Simulation summary

Ta2MoSe2S4 [P3m1, trigonal] by r²SCAN+rVV10 → nearest-neighbour Ta–S distance 2.47 Å, nearest-neighbour Mo–Se distance 2.53 Å
Mg2ZrFeRh4 [P4/mmm] by DFT (r2SCAN) → nearest-neighbour Fe–Rh distance 2.65 Å, nearest-neighbour Mg–Rh distance 2.65 Å, nearest-neighbour Zr–Rh distance 2.73 Å
EuAl4 [I4/mmm, tetragonal] by DFT (r2SCAN) → smallest aluminum–aluminum separation d_min 2.55 Å, nearest-neighbour Eu–Al distance 3.32 Å
NbRh5Pt6 [Immm, orthorhombic] by DFT (r2SCAN) → nearest-neighbour Rh–Pt distance 2.70 Å, smallest rhodium–rhodium separation d_min 2.70 Å, nearest-neighbour Nb–Rh distance 2.71 Å, smallest platinum–platinum separation d_min 2.73 Å
SbNS2Cl8 [P21/c, monoclinic] by r²SCAN+rVV10 → nearest-neighbour N–S distance 1.54 Å, nearest-neighbour S–Cl distance 2.00 Å, nearest-neighbour Sb–Cl distance 2.38 Å
Cs3TlSb2 [Ibam, orthorhombic] by r²SCAN+rVV10 → nearest-neighbour Tl–Sb distance 2.99 Å, nearest-neighbour Cs–Sb distance 3.75 Å
Sc8As3Te4Se [R-3m, rhombohedral] by DFT (r2SCAN) → nearest-neighbour Sc–As distance 2.68 Å, nearest-neighbour Sc–Se distance 2.75 Å, nearest-neighbour Sc–Te distance 2.95 Å
UCoGa5 [P4/mmm, tetragonal] by DFT (r2SCAN) → nearest-neighbour Co–Ga distance 2.46 Å, smallest gallium–gallium separation d_min 2.56 Å, nearest-neighbour U–Ga distance 2.98 Å
NiRhPd4 [C2/m] by DFT (r2SCAN) → nearest-neighbour Ni–Pd distance 2.64 Å, nearest-neighbour Rh–Pd distance 2.68 Å
ScFe8Al3 [P3m1, trigonal] by DFT (r2SCAN) → smallest iron–iron separation d_min 2.35 Å, nearest-neighbour Fe–Al distance 2.72 Å, nearest-neighbour Sc–Fe distance 2.84 Å
CsAcMgS3 [P21/m, monoclinic] by r²SCAN+rVV10 → nearest-neighbour Mg–S distance 2.39 Å, nearest-neighbour Ac–S distance 2.94 Å, nearest-neighbour Cs–S distance 3.56 Å
NbVF6 [Fm-3m, cubic] by r²SCAN+U → nearest-neighbour Nb–F distance 1.99 Å, nearest-neighbour V–F distance 2.05 Å
RbKCaH4 [I4mm] by DFT (r2SCAN) → nearest-neighbour Ca–H distance 2.22 Å, nearest-neighbour K–H distance 2.80 Å, nearest-neighbour Rb–H distance 2.80 Å
Hf3Zr2Si4 [P21/c, monoclinic] by DFT (r2SCAN) → smallest silicon–silicon separation d_min 2.45 Å, nearest-neighbour Hf–Si distance 2.62 Å, nearest-neighbour Zr–Si distance 2.77 Å
KIn2WF8 [C2/m] by r²SCAN+U → nearest-neighbour W–F distance 1.95 Å, nearest-neighbour In–F distance 2.21 Å, nearest-neighbour K–F distance 2.64 Å
Tl3Mn2PdCl9 [P-3m1, trigonal] by r²SCAN+U+rVV10 → nearest-neighbour Mn–Cl distance 2.47 Å, nearest-neighbour Pd–Cl distance 2.50 Å, nearest-neighbour Tl–Cl distance 3.47 Å
SrPdCuAs2 [P4/nmm, tetragonal] by DFT (r2SCAN) → nearest-neighbour Cu–As distance 2.44 Å, nearest-neighbour Pd–As distance 2.57 Å, nearest-neighbour Sr–As distance 3.29 Å
CrCoH [Pmma, orthorhombic] by DFT (r2SCAN) → nearest-neighbour Co–H distance 1.83 Å, nearest-neighbour Cr–H distance 1.91 Å
Cu2VO3(PO4) [Cm, monoclinic] by r²SCAN+U → nearest-neighbour P–O distance 1.52 Å, nearest-neighbour V–O distance 1.67 Å, nearest-neighbour Cu–O distance 1.89 Å
Mn2Si2O7 [C2/m, monoclinic] by r²SCAN+U → nearest-neighbour Si–O distance 1.59 Å, nearest-neighbour Mn–O distance 1.88 Å
Ti3Fe2Rh [P4/mmm, tetragonal] by DFT (r2SCAN) → nearest-neighbour Ti–Fe distance 2.55 Å, nearest-neighbour Ti–Rh distance 2.68 Å
RbK2GaI4 [P2/m, monoclinic] by r²SCAN+rVV10 → nearest-neighbour Ga–I distance 3.40 Å, nearest-neighbour K–I distance 3.43 Å, nearest-neighbour Rb–I distance 3.55 Å
Sc6As2Te3Se [C2/m] by DFT (r2SCAN) → nearest-neighbour Sc–As distance 2.66 Å, nearest-neighbour Sc–Se distance 2.73 Å, nearest-neighbour Sc–Te distance 2.96 Å
C14H12O4 [P-1, triclinic] by r²SCAN+rVV10 → nearest-neighbour H–O distance 0.98 Å, nearest-neighbour C–H distance 1.08 Å, nearest-neighbour C–O distance 1.23 Å, smallest carbon–carbon separation d_min 1.38 Å